Computed values

Crystal & Space group & System & Theory & Remark & Result & measured \\
\hline
(11-20) ZnAuLaAs2 surface & P3m1, trigonal & 4.3 Å film & r2SCAN & - & E_vac − E_CBM 2.85 eV & - \\
Ge3Si & P21/m & (110) surface, 10.1 Å film, hydrogen-capped & HLE17 & - & calculated bandgap 1.55 eV & - \\
TaInMn2O6 & R3, rhombohedral & neutral manganese-on-indium antisite defect, 40-atom cell, from the pure elements & r2SCAN+rVV10 & doubtful: the run may have ended in a false, metastable or unconverged electronic or spin state & formation enthalpy -0.17 eV & - \\
wurtzite CdSe & P63mc, hexagonal & titanium on the cadmium site, 12.5% Ti & AM05 & - & calculated largest energy gap near the Fermi level 0.925 eV; calculated ε(lowest unoccupied) − ε(highest occupied) 0.000 eV & undoped CdSe (P63mc): band gap = 1.75 eV (298 K) \\
Ti2Ag3LiK4S8 & P1, triclinic & - & r2SCAN & doubtful & reciprocal of the direction-averaged inverse hole effective mass 1.224 m_0 & - \\
TiNbV & P4/nmm & (110) surface, 8.9 Å film & HSE06 & - & calculated bandgap 0.00 eV & - \\
GaAlMgSe2Te2 & C2, monoclinic & - & LDA & - & cell volume per atom 27.6 A^3/atom & - \\
PtCoW2 & I4/mmm, tetragonal & - & EV93 & - & density of states within about 0.2 eV of the Fermi energy 0.754 states/eV per atom; Fermi velocity averaged over the Fermi surface 4.439 10⁵ m/s & - \\
Au2Ho & I4/mmm, tetragonal & - & PBEsol+SOC & doubtful & density of states within about 0.2 eV of the Fermi energy 1.375 states/eV per atom & - \\
BiSc5Te4 & C2/m, monoclinic & selenium on the tellurium site (site 1 of 2), 1 in 12 & PBEsol & - & density of states within about 0.4 eV of the Fermi energy 0.633 states/eV per atom & - \\
chalcopyrite InCuTe2 & - & silver on the copper site, 1 in 8 & PBEsol & - & ΔE_sub 0.06 eV & - \\
SnPd12Sc3 & P4/mmm, tetragonal & neutral scandium vacancy (site 2 of 2), 32-atom cell & r2SCAN & - & mean radial displacement of the defect's first coordination shell (positive outward) -0.046 Å; maximum host-atom displacement 0.180 Å & - \\